{"formula": "Cl3Cs2I3PbSn", "sg": "Pmmm, no. 47", "xc": "PET-OMat-S (machine-learned potential)", "remark": "doubtful: the cell and its end members may not have kept one structure", "mixing energy relative to Cs2PbSnCl6 and Cs2PbSnI6 in the P4/mmm structure [meV per atom]": 31.16}